HSE06 ΔSCF on r2SCAN+rVV10 geometries predicts that a Cl atom (bonded to Zr; one of 3 alike) of intact adsorbed ZrCl4 on fluorinated (-111) facet of m-HfO₂ (θ_F = 18.3 nm⁻²) (areal coverage of 0.76 per square nanometer) (remark: its lab check passed, but had no case like this; the surface is metastable, as it has a lower form; partly dissociated, with a bond stretched by over 18%) has a core-level Cl 2p3/2 binding energy (from the vacuum level of the adsorbate-free surface, calibrated to one measured line) of 204.70 eV.
optB88-vdW//rev-vdW-DF2 gives SiH₂OH* dissociation to SiH₂* + OH* on Mo₅Si₃(110)-Si (remark: the same calculation in rev-vdW-DF2 missed its lab check) an activation barrier from the adsorbed reactant of 0.85 eV.